DFT results

Task: estimate the PET-MAD-S 1.6 (machine-learned potential) result for Cd3Te2Se (space group Cmc2_1).
Answer: ΔE_mix vs. P63mc CdSe and P63mc CdTe 6.187 meV/atom